DFT results

## intermetallic Hf$_{2}$Ti$_{4}$TaNb$_{2}$ (P$\bar{1}$)
r²SCAN results
interband part of Im ε(ω) at a photon energy of 3 eV: 19
interband part of Im ε(ω) at a photon energy of 5 eV: 9.3